First-principles data

CuAl3P2Se2 [P-4m2, #115] was studied in r²SCAN, where its electron DOS effective mass equals 0.95 m0, its effective density of states for electrons at room temperature equals 2.3e+19 per cm³, its spacing of the two lowest CBs equals 0.00 eV, its effective mass of holes equals 1.3 m0, its effective hole mass for density of states calculations equals 3.6 m0 and its 300 K effective density of valence-band states NV equals 1.7e+20 per cm³.

Within r²SCAN, Sr3CaRhO6 [R-3c, #167] is found to have an electron DOS effective mass of 5.1 m0, an effective density of states for electrons at room temperature of 2.9e+20 per cm³, an energy distance to the next-lowest conduction band with the same spin orientation of 0.00 eV, an energy offset to the CBM of the other spin channel of 2.37 eV, an effective mass of holes of 3.1 m0 and an effective hole mass for density of states calculations of 3.8 m0.